Fe2CoRu5Ga8 in I4/mmm by r²SCAN (remark: doubtful) → net magnetization 0.27 μB per atom